With HSE06, we obtain for TaVGe in Imma, orthorhombic a formation energy of -0.37 eV/atom.
Calculations on RuRh$_3$Al$_4$ in P4/mmm, tetragonal with HSE06 yield a theoretical VBM–CBM gap of 0.00 eV.
Calculations on Ag$_2$AuIn in P4/mmm, tetragonal (at the lattice parameters of Ni$_2$AuIn) with HSE06 yield a theoretical VBM–CBM gap of 0.00 eV.
Calculations on Cs$_3$RhF$_6$ in R$\bar{3}$, rhombohedral with HSE06 yield a theoretical minimum vertical band gap of 4.738 eV and an energy difference ΔE with respect to the C2/m phase of 0.01 meV atom⁻¹.
With SevenNet-0 (machine-learned potential), we obtain for CoNiAlSi2 in Pm a VRH shear modulus G of 32.62 GPa, an aggregate Young's modulus Y (VRH) of 90.60 GPa, a highest phonon frequency at q = 0 for the cell used in the calculation of 381.0 cm-1, a total energy with respect to the P2/c-ordered phase of -0.006 meV atom⁻¹, a Voigt-Reuss-Hill Poisson ratio ν$_{VRH}$ of 0.389 and an isotropic aggregate V$_P$ of 5.839 km/s.
With PBEsol, we obtain for SnSiO3 in Cmcm a volume of 11.4 Å^3/atom.
Calculations on Fe$_3$Co$_4$Si in I4/mmm, tetragonal with r2SCAN yield a bulk elastic modulus of 209 GPa.
Calculations on MnFe$_2$Ni in P4/mmm, tetragonal (+1.6% equibiaxial strain in (001)) with HSE06 yield a net spin moment of 2.45 μB per atom.